Computed values

Task: estimate the PBEsol on HSE06 geometries result for a copper interstitial neighboring substitutional carbon on the oxygen site in alpha-quartz silica (charge 0, spin 1/2, about C1 symmetry, nucleus: Cu with 1 C at 1.82 Å and 1 O at 1.94 Å, part of the defect, 1.82 Å from the atom with the most spin) (remark: transition-metal guests' couplings missed their lab check; much of the isotropic part may be the PAW potential's error; the orbital term is left out, and may be large).
Answer: ⁶³Cu isotropic hyperfine constant -160 MHz